At the r²SCAN level, Ge$_2$Mn$_2$Sm [I4/mmm] (remark: doubtful) shows an enthalpy of formation of -0.5 eV/atom. According to PET-OMAD-S (machine-learned potential), Nb2GeSTe [P3m1] (remark: doubtful: it includes the strain energy of another functional's geometry) has an enthalpy of formation of -0.5 eV/atom. At the r2SCAN-L level, GeNi$_7$ [P$\bar{6}$m2] (remark: doubtful: it includes the strain energy of another functional's geometry) shows an enthalpy of formation of -0.1 eV/atom. At the AM05 level, BaSr5ZrO8 [Immm] (remark: doubtful: it includes the strain energy of another functional's geometry) shows an enthalpy of formation of -3.0 eV/atom. At the PBEsol level, BIn$_5$P$_4$Sb$_2$ [Cm] shows an enthalpy of formation of 0.0 eV/atom. According to WC, AgAl$_3$Mn$_2$ [P4/mmm] has an enthalpy of formation of -0.2 eV/atom. According to rev-vdW-DF2, PtSe$_2$Te$_2$Zr [Cm] has an enthalpy of formation of -0.7 eV/atom. According to HSE06, BrEu$_2$H$_3$ [P$\bar{3}$m1] (remark: doubtful: it includes the strain energy of another functional's geometry) has an enthalpy of formation of -1.1 eV/atom. At the HSE06 level, zinc indium selenide (ZnIn$_2$Se$_4$) [P$\bar{4}$2m] shows an enthalpy of formation of -0.7 eV/atom. According to PBEsol, CsZnH3 [Pm-3m] has an enthalpy of formation of 0.0 eV/atom. According to PET-MAD-S 1.6 (machine-learned potential), Zn2AlNS2 [Cmc21] has an enthalpy of formation of -1.1 eV/atom. At the r2SCAN-L level, BaGe$_7$P$_{10}$ [P1] (remark: doubtful: it includes the strain energy of another functional's geometry) shows an enthalpy of formation of -0.2 eV/atom. At the SevenNet-l3i5 (machine-learned potential) level, Co3Ag2Cu2 [I4mm] shows an enthalpy of formation of 0.2 eV/atom. According to r2SCAN+rVV10, As$_4$Cu$_4$Y$_3$ [Immm] has an enthalpy of formation of -0.9 eV/atom. According to r²SCAN, Tl5Sn3 [P4/mmm] has an enthalpy of formation of 0.1 eV/atom. According to HSE06, CaLuSeS [P4mm] has an enthalpy of formation of -2.0 eV/atom. At the LDA level, Ba4Bi2O [I4mm] (remark: doubtful: it includes the strain energy of another functional's geometry) shows an enthalpy of formation of -1.6 eV/atom. At the PBEsol level, Cu$_3$GeO$_4$ [I$\bar{4}$2m] shows an enthalpy of formation of -0.8 eV/atom. According to r²SCAN, Ti6IrPd [Pm-3] has an enthalpy of formation of -0.5 eV/atom. According to r2SCAN-L, Ni$_5$Si$_3$ [Cmmm] (remark: doubtful: it includes the strain energy of another functional's geometry) has an enthalpy of formation of -0.4 eV/atom. At the HSE06 level, Au$_5$FePtRu [Pmm2] shows an enthalpy of formation of 0.1 eV/atom. At the r²SCAN level, Si$_2$Ta$_3$Zr [Fmm2] shows an enthalpy of formation of -0.6 eV/atom. According to r2SCAN-L, BiCaSbZn [I4/mmm] (remark: doubtful: it includes the strain energy of another functional's geometry) has an enthalpy of formation of -0.5 eV/atom. According to PET-OMAD-S (machine-learned potential), AlPt$_2$SiZn$_4$ [P$\bar{6}$m2] has an enthalpy of formation of -0.5 eV/atom.